Within DFT (r2SCAN), Y8Ru12SiGe19 (C2) is found to have a lattice parameter a of 13.65 Å, a lattice constant b of 9.827 Å and a c lattice constant of 11.48 Å.

Within SevenNet-0 (machine-learned potential), a V_Na^{0} center in Na2NiH4 (I4/mmm) (35-atom cell, from the pure elements) is found to have a ΔE_f of 1.39 eV.

a (010)-oriented MnPdTe4 surface (C2/m) (6.0 Å film) was studied in HLE17, where its vacuum work function equals 5.80 eV.

Within DFT (r2SCAN), InGaAl3Sb5 (Imm2) is found to have an electron effective mass of 0.10 m₀.

1T-platinum disulphide was studied in hybrid DFT (HSE06), where its calculated width of the largest electronic gap close to E_F equals 1.308 eV and its calculated energy separation between the highest filled and lowest empty states equals 1.308 eV. Measurements on it find a band gap of 0.95 eV (layer-type structure).

As substituting for S (site 2 of 4) in MgZn3S2Se2 (P3m1) (1 in 12) was studied in hybrid DFT (HSE06), where its calculated energy separation between the highest filled and lowest empty states equals 0.000 eV.

Within DFT (PBEsol), the (11-20) surface of VMo2CrN4 (P-6m2) (4.1 Å film) is found to have a γ_surf of 2.91 J/m².

A V_Al^{0} center in MnFeAl2 (Fm-3m) (32-atom cell, from the pure elements) was studied in r2SCAN+rVV10, where its ΔE_f equals 0.96 eV.